We ran r2SCAN on an O vacancy near the interface of amorphous Al2O3 on bixbyite In2O3(001) (1.1 Å into the amorphous Al2O3 from interface 2, at a site bonded to 3 Al + 1 In) (remark: one site in one model; one charge is only metastable; a nearby site is lower; a lower state of another sort isn't counted; not converged with the cell's size; a lower structure may be missing; the same calculation in HSE06 missed its lab check) and found that its ε(+2/0) − E_VBM of bixbyite In2O3 is 3.01 eV.
When an N atom (in C4H13N2OV; bonded to 2 C and V; one of 2 alike) of the adsorbed product of the step O-V(NMe2)3* + H2O → O-V(NMe2)2(OH)* + HNMe2 (earlier: V(NMe2)4 binds at O-H and loses NMe2 as HNMe2) on α-cristobalite SiO2(101) surface with 4.9 single silanol groups per nm² (coverage 0.61 per nm²) is calculated with r²SCAN ΔSCF on r²SCAN+rVV10 geometries (remark: its lab check passed, but had no case like this; the product may have lower forms), the N 1s binding energy (referenced to the vacuum level of the adsorbate-free surface, calibrated to one measured line) is 404.08 eV.